Calculated properties

According to r²SCAN+rVV10, chalcopyrite AgGaSe2 has a shear modulus G of 15 GPa and a Young's modulus of 41 GPa.
According to DFT-r2SCAN, the (10-11) surface of trigonal CaP2Zn2 (space group P-3m1, trigonal) has a specific surface energy of 0.55 J m-2.
According to r²SCAN+rVV10, In2GeTe (space group I-42d) has a bulk modulus B0 of 45 GPa.
According to DFT-r2SCAN, monoclinic B3Ca4O10Y (space group Cm, monoclinic) has a heat of formation of -3.24 eV per atom.
At the r²SCAN+rVV10 level, the (30-2) surface of monoclinic ordered Hg0.4Cd0.4Zn0.2Te (space group Cm, monoclinic) shows a specific surface energy of 0.34 J m-2.
According to r²SCAN+U, monoclinic Li4Ni3O16Sb2Sn3 (space group Cm, monoclinic) has a bulk modulus B0 of 134 GPa.
At the DFT-r2SCAN level, Fe13Zn3 (space group Pm-3m) shows a maximum on-site magnetic moment of 2.82 μB, a magnetization of 2.04 T, a magnitude of the spin polarisation P at the Fermi energy of 24 % and a magnetic energy difference ΔE = E_other − EFM (lowest-energy other order) of 103 meV per magnetic atom.
At the an optimally tuned hybrid (PBE-based, with a spin-orbit correction) level, Ag3AsSe4 (space group Pmn21) shows an excess of the minimum direct energy gap over Eg as predicted by the optimally tuned hybrid of 0.00 eV.
According to DFT-HSE06, pyrochlore Hf2O7Y2 (space group Fd-3m, cubic) has a calculated band gap of 4.80 eV.
At the r²SCAN+U+rVV10 level, orthorhombic H2LiO8P2V (space group P2_12_12, orthorhombic) shows a heat of formation of -2.26 eV per atom.
According to DFT-r2SCAN, the (20-1) surface of Ca2ZnSi (space group P21/m) has a specific surface energy of 0.76 J m-2.
At the DFT-r2SCAN level, ε-Cu3Sb (space group Pmmn, orthorhombic) shows a V/N of 14.6 Å3/atom.
At the DFT-r2SCAN level, orthorhombic Ag2F4Li (space group Fddd, orthorhombic) shows a decomposition energy per F2 released of 3.32 eV per molecule and a first-step weight loss due to F2 release of 2.2 %.
According to r²SCAN+rVV10, cubic ordered GaSb0.25As0.75 (space group P-43m, cubic) has a heat of formation of -0.35 eV per atom.
At the r²SCAN+U level, karrooite (MgO5Ti2) shows a density ρ of 3.64 g/cm³. Experiment gives it a density of 3.58 g/cm³.
At the DFT-HSE06 level, tetragonal AgGaSe4Zn2 (space group I-42m, tetragonal) shows a calculated smallest direct gap of 1.77 eV, a calculated SOC-corrected band gap of 1.68 eV, a density ρ of 5.37 g/cm³ and an energy above the lowest-energy combination of other phases of 8 meV atom⁻¹.
According to DFT (LDA), the (0001) surface of hexagonal AuGeSc (space group P6_3mc, hexagonal) has a specific surface energy of 1.48 J m-2.
According to DFT-r2SCAN, the (40-1) surface of monoclinic Mo2V7W2 (space group C2/m, monoclinic) has a WF of 3.97 eV.
At the DFT-r2SCAN level, Ir3Si2 (space group P-3m1) shows a V/N of 14.1 Å3/atom.
According to DFT-HSE06, CuHg2GaS4 (space group I-42m) has a heat of formation of -0.47 eV per atom.
According to r²SCAN+rVV10, the (11-20) surface of hexagonal CsI3Mg (space group P6_3/mmc, hexagonal) has a specific surface energy of 0.20 J m-2.
According to r²SCAN+U, Rb2Cu9CdV6O26 (space group Pm) has a shear modulus G of 27 GPa and a Young's modulus of 73 GPa.
At the derived from r²SCAN and from diffusion Monte Carlo on cohesion (with LDA's fixed nodes) level, olivine-type Ca2S4Si shows an E_coh/V (DMC) of 0.192 eV/Å³.
At the DFT-r2SCAN level, Er4AgAl12 (space group Im-3m) (remark: 4f levels left out) shows a calculated band gap of 0.00 eV.